Simulation summary

r²SCAN+rVV10 gives a bilayer of GaSe-type Ga2SSe (S-Ga-Ga-Se from the bottom) on H-MoTe2 in AbA AccA stacking (anion positions in capital letters, lowest plane first, strained to remove the lattice mismatch) (remark: not checked against measurements) an energy relative to AbA BaaB stacking of 71.94 meV per unit cell, a spacing of the atomic planes bounding the van der Waals gap of 4.030 Å and an electrostatic potential of the top vacuum region relative to the bottom one of 241.3 mV.